Crystal, Space group, Case, Theory, Result
BiGeSbO6, No. 163, at a temperature of 300 K, DFT-r2SCAN, frequency at which the normalised accumulated lattice thermal conductivity reaches 50% 65 1/cm; frequency at which the normalised accumulated lattice thermal conductivity reaches 90% 314 1/cm
MnAl2Se3S, No. 1, at a temperature of 300 K, DFT-r2SCAN, frequency ω at which the normalized cumulative κL of 100 nm grains reaches 50% 51 1/cm; frequency ω at which the normalized cumulative κL of 100 nm grains reaches 90% 113 1/cm
Ba3SrRu2O9 (barium strontium ruthenium oxide), No. 164, -, DFT-r2SCAN, phonon cutoff frequency 788 1/cm; average phonon wavenumber 291 1/cm; Debye temperature from the mean phonon frequency 559 K; largest frequency gap in the phonon band structure 54 1/cm; zero-point energy 54.2 meV atom⁻¹; specific heat capacity at constant volume cV (T = 298 K) 0.363 kJ/(kg K)
wurtzite boron monophosphide, -, at a temperature of 300 K, DFT-r2SCAN, cubic force at classical thermal amplitudes (% of harmonic) 10; four-phonon percentage of the total scattering rate of heat-carrying phonons 2; percentage of lattice thermal conductivity from wave-like tunnelling 0.00
α-caesium lead chloride, -, hole transport, r²SCAN with spin–orbit coupling, maximum power factor per unit relaxation time (PF/τ) at room temperature 1.6 ×10¹⁰ W/(m K² s); maximum power factor per unit relaxation time (PF/τ) at 600 K 4.4 ×10¹⁰ W/(m K² s); maximum power factor per unit relaxation time (PF/τ) at 900 K 9.3 ×10¹⁰ W/(m K² s)
BaSrMgP2 (barium strontium magnesium phosphide), No. 36, at a temperature of 300 K, r²SCAN+rVV10, κL along a in a single 100 nm grain 3.0 W/(m K); grain-interior phonon thermal conductivity parallel to b at 100 nm grain size 1.3 W/(m K); intragrain lattice thermal conductivity along c for a grain size of 100 nm 2.1 W/(m K)
ordered CaTe0.5Se0.25S0.25, No. 10, -, r²SCAN+rVV10, "rms vibrational amplitude of Se in the a direction at 298 K 0.092 Å; b-axis RMS displacement of Se at 298 K 0.091 Å; u_rms,∥c(Se, 298 K) 0.093 Å; rms vibrational amplitude of S in the a direction at 298 K 0.096 Å; b-axis RMS displacement of S at 298 K 0.096 Å; u_rms,∥c(S, 298 K) 0.096 Å"
Au2P3 (gold phosphide), No. 12, -, HSE06 with spin–orbit coupling, "undoped electrical conductivity over relaxation time along the best-conducting direction at room temperature 7.0 ×10¹⁸ per Ω m s; undoped electrical conductivity over relaxation time along the best-conducting direction at 600 K 11 ×10¹⁸ per Ω m s; undoped electrical conductivity over relaxation time along the best-conducting direction at 900 K 16 ×10¹⁸ per Ω m s; undoped electrical conductivity normalised by relaxation time τ (second principal axis, 300 K) 1.9 ×10¹⁸ per Ω m s; undoped electrical conductivity normalised by relaxation time τ (second principal axis, 600 K) 3.2 ×10¹⁸ per Ω m s; undoped electrical conductivity normalised by relaxation time τ (second principal axis, 900 K) 4.9 ×10¹⁸ per Ω m s"